## clean TiN(100) surface, I atom (bonded to H, and to Ti of the surface) of intact adsorbed HI, adsorbed at an areal density of 0.86/nm²
RPBE ΔSCF on r²SCAN+rVV10 geometries results
remark: its lab check passed, but had no case like this; at best metastable, as a reacted form is lower
I 3d5/2 binding energy (referenced to the Fermi level, calibrated to one measured line): 621.19 eV

## clean (100) surface of copper, B atom (bonded to 3 Cl, and to 2 Cu of the surface) of intact adsorbed BCl3, adsorbed at an areal density of 0.99/nm²
r²SCAN on r²SCAN+rVV10 geometries results
Bader atomic charge q(B) in the electronic ground state: 1.35 e
Q_Bader of B (final state, incl. core-hole charge): 0.16 e
extra electrons in the adsorbate's Bader volumes with the core hole relative to the ground state (overestimate of charge transfer): 0.94

## interstitial Mo in amorphous Hf2Si2O5N2, q = +5, midgap Fermi level, mean over the most stable site in each supercell
r²SCAN results
remark: not checked against measurements; a learned potential made the glass
E_sol vs. bulk Mo: 5.09 eV
solution energy relative to an isolated Mo atom: -0.53 eV

## reaction Ru(acac)2(CO)2* → Ru(CH3C(O)CC(CH3)O)(acac)(CO)2* + H* on Al-terminated RuAl(100) precovered with 4.3 C2H5 per nm², 1.61 nm² cell, acac: acetylacetonate
rev-vdW-DF2 results
remark: this method missed its lab check on clean surfaces' barriers; any barrier to entering the layer is left out
transition-state energy referenced to the vapour-phase reactant: -1.17 eV

## InGaZnO4 (space group P2/m), W on Ga's site, Ga and Zn ordered in rows, charge +1, spin 1, about Cs symmetry, nucleus: In with 6 O at 2.14 to 2.23 Å, 3.69 Å from the atom with the most spin, mean of 2 alike
DD-PBE0 on HSE06 geometries results
remark: the isotropic part lacks core polarization
isotropic hyperfine coupling constant a_iso for ¹¹⁵In: 75.2 MHz
axial hyperfine parameter b for indium-115 (with A∥ = a + 2b): 1.99 MHz

## amorphous Ga-Zn oxide (Ga:Zn = 2:1), O atom (bonded to 2 Ga and 2 Zn at 1.94 to 2.04 Å), defect-free, quenched sample 8
LAK on r²SCAN geometries results
remark: such values missed their lab check; a learned potential made the glass
oxygen-17 quadrupolar coupling C_Q: -2.12 MHz

## orthorhombic Si2N2O (disilicon dinitride oxide) (space group Cmc21), interstitial beryllium diffusion, path: the lowest for long-range travel along one line, charge +2
r²SCAN results
remark: a rival form or path lies close; not checked against measurements
migration volume ΔVm = ∂Em/∂P: -20.7 Å³
∂Em/∂ε_biax in the (001) plane, tensile strain positive: 277 meV/%
strain sensitivity of the diffusion (migration) barrier, ∂Em/∂ε, uniaxial stress along [100], tension positive: -8 meV/%

## amorphous GeS2, one Xe atom, at one cell's lowest site, centred 3.81 Å from the nearest atom of the undisturbed glass, closest contact Xe to S 3.88 Å
rev-vdW-DF2 on r²SCAN+rVV10 geometries results
remark: not checked against measurements; a learned potential made the glass
binding energy of the dissolved species in the host (free gas as zero, negative if bound): -0.39 eV

## orthorhombic Lu2Ni2Al (space group Immm)
r²SCAN + SOC results
remark: not checked against measurements
areal ballistic conductance for transport normal to the (111) plane: 0.589 ×10¹⁵ S/m²
mean ballistic G/A, averaged over all planes: 0.543 ×10¹⁵ S/m²

## reaction Ru(hfac)2(CO)2* → Ru(CF3C(O)CC(CF3)O)(hfac)(CO)2* + H* on Ru(0001) precovered with 5.0 O per nm², 1.59 nm² cell, hfac: hexafluoroacetylacetonate
harmonic transition-state theory on rev-vdW-DF2 results
remark: this method missed its lab check on clean surfaces' barriers; the barrier may be too high, as the path starts above the reactants' lowest state; may be too fast, as any rise to the separated fragments isn't counted
log10 k_fwd (s⁻¹) at 200 °C: -0.6
log10 k_fwd (s⁻¹) at 300 °C: 1.6
log10 k_fwd (s⁻¹) at 400 °C: 3.2

## transition state for the gas-phase ligand-exchange reaction GeH4 + BCl3 → GeH3Cl + BHCl2, singlet pathway
ωB97X-D3(BJ) results
d(Ge–H) of the breaking bond: 1.83 Å
Mayer bond index of the breaking Ge···H bond: 0.35
d(B–Cl) of the breaking bond: 1.92 Å
Mayer bond index of the breaking B···Cl bond: 0.88
length of the forming Ge–Cl bond: 2.53 Å
Mayer bond index for the forming Ge-Cl bond: 0.41

## first transition state in aqueous cleavage of the Si-O bond of Si(CH3)2(OH)-OSi(OH)3 (cluster model of a low-k organosilicate) by H2PO4⁻, 3 further explicit waters, etchant at 1 mol/L, associative path; at this point: Si-O forms and H transfer
ωB97M-V/SMD//B3LYP-D4 results
Wiberg bond index of the Si–O bond to the leaving group: 0.58
IAO-derived charge of the silicon center: 1.68 e
leaving O atom charge (IAO): -1.03 e
Wiberg bond index (WBI) for the incipient Si–O bond: 0.30

## aqueous conversion of [Pb(C2H3O2)(OH)(H2O)] (pyramidal, with the ion at the apex, singlet, ligand bound by 2 carboxyl O) to [Pb(C2H3O2)(OH)(H2O)3] (pentagonal pyramidal, singlet, ligand bound by 2 carboxyl O), balanced by liquid water; ligand, in any protonation state: acetate
ωB97M-V/SMD//B3LYP-D4 with 12 explicit outer waters and a learned potential's vibrations results
remark: not checked against measurements; unsure by about 10 kJ/mol
standard free energy change ΔG° at 25 °C: 5.0 kJ/mol

## hydroxylated m-HfO2(-111) surface (OH coverage: 2.3 nm⁻² terminal, 2.3 nm⁻² bridging), band of the bend of OH bonded to two Hf (mixed with the Hf-O stretch of OH bonded to two Hf; the 4th highest in wavenumber of 4 such; one mode per cell) at the reacting site after the step O-HfCl3* + H2O → O-HfCl2(OH)* + HCl (earlier: HfCl4 binds at O-H and loses Cl as HCl), 1.3 nm² supercell
r²SCAN+rVV10 results
remark: not checked against measurements; the product may have lower forms
out-of-plane IR intensity per cell: 13 km/mol

## bilayer of α-In2Se3-type Ga2Te3 (fourfold side down) on α-In2Se3-type Ga2Te3 (fourfold side up) in AcBbA BaAcB stacking, stacking order: bottom → top, anions: uppercase
LDA results
remark: not checked against measurements; rough, as the gap is nearly or fully closed; a layer's own planes slip at some shifts, so it may keep its form only by symmetry
vertical distance between the nearest atomic planes of adjacent layers: 3.302 Å
interlayer shear mode frequency in the rigid-layer approximation: 11.5 1/cm
interlayer breathing frequency ωLB in the rigid-layer model: 20.7 1/cm

## second transition state in the aqueous cleavage of the Si-O bond of Si(OH)3-OSi(CH3)3 (a cluster model of a silylated oxide or low-k film) by H3PO4, 3 further explicit waters, etchant at 1 mol/L, associative path; at this point: H transfer
B3LYP-D4/C-PCM results
distance between the central Si and the leaving O: 1.636 Å
imaginary-mode frequency νi (magnitude): 479 1/cm

## SiO2/4H-SiC(11-20) interface, Si atom (bonded to 2 O at 1.62 to 1.79 Å and 2 C at 1.82 to 1.83 Å; 1.7 Å from the defect's centre; 0.8 Å into the 4H-SiC from the interface) at a C vacancy (charge +2; 0.8 Å into the 4H-SiC from the interface) in a stack
PBEsol ΔSCF on HSE06 geometries results
remark: atoms' shifts narrowly missed their lab check; one small model of the interface; atoms move off their sites; the frozen core made Si's shifts 12% too large in test molecules
Si 2p core-level shift relative to the same atom in the defect-free structure: 2.24 eV
contribution of initial-state effects to the silicon 2p XPS shift compared with the same atom without the defect: 2.10 eV
final-state contribution to the Si 2p core-level shift relative to the same atom without the defect: 0.14 eV

## amorphous InZnO_x (In/Zn = 1/2), Zn atom (bonded to 4 O; 2.74 Å from the defect) at an O vacancy holding two H (charge +2; as one H on metal and a hydroxyl; the missing O was bonded to 2 In and 2 Zn; nearest metals In at 2.1 Å, Zn at 2.1 Å, Zn at 2.4 Å, In at 2.8 Å and Zn at 3.0 Å)
HSE06 on r²SCAN geometries results
remark: such values missed their lab check; a learned potential made the glass
C_Q(⁶⁷Zn): -19.6 MHz

## interstitial Ga in amorphous La2O3, q = +1, midgap Fermi level, mean over the most stable site in each supercell
HSE06 on r²SCAN geometries results
remark: not checked against measurements; a learned potential made the glass; the glass settled further in some cells; charge or spin leaves the guest in some cells; this method may prefer other sites
solution energy relative to an isolated Ga atom: -2.99 eV

## C substituting for Si at the coincidence interface of C54 TiSi2(001) with two sheets of graphene, one solute atom per 0.59 nm², matched at 1:4 surface cells, rotated by 0.1°, graphene strained by -2.8% and -3.4%, with a the shortest axis and c the longest
RPBE+D4 results
remark: not checked against measurements; an idealized interface, with no sites tried inside the graphene
segregation energy from its most stable form, off the lattice sites beside an empty Si site, in bulk TiSi2 (negative if bound) (most stable site): -2.32 eV

## α-cristobalite SiO2(101) surface with a single-silanol density of 4.9 nm⁻², reaction O-SiMe3* + Zr(NMe2)4 → O-Zr(NMe2)3* + SiMe3(NMe2) (inhibitor's displacement; following O-H* + SiMe3(NMe2) → O-SiMe3* + HNMe2; the grafted Si is bonded to one O of the surface), surface cell area 1.63 nm²
ωB97M-V//r²SCAN+rVV10 results
remark: not checked against measurements; a barrierless path may exist; includes a rearrangement after desorption; the saddle may be that of another motion
maximum uphill energy along the full pathway through desorption, from any state to any later one: 1.76 eV

## polar orthorhombic HfO2 (space group Pca2_1) with 3.12% of the cations replaced by Ba and 3.12% by W, zero pressure, single Hf30BaWO64 SQS realization, lowest switching path found with all atoms free to move independently, 32 f.u.
PBEsol results
remark: not checked against measurements
switching barrier Eb: 41.6 meV per formula unit

## cubic Ni3Si (trinickel silicide) (space group Pm-3m), cobalt on the silicon site, rich limits from the elemental reference phases or the onset of spontaneous vacancy formation, neglecting secondary compound phases
optB86b-vdW on r²SCAN geometries results
remark: not checked against measurements
heat of solution of bulk cobalt at the Ni-rich limit: 0.63 eV
heat of solution of bulk cobalt at the Si-rich limit: 2.44 eV

## galena (lead sulfide) (space group Fm-3m), antimony on the lead site
HSE06 + a hydrogenic model with r²SCAN's band mass results
remark: spin-orbit coupling matters here, and is left out; this method missed its lab check
(+/0) defect level above the top of the valence band: 0.80 eV
(+/0) defect level below the bottom of the conduction band: 0.00 eV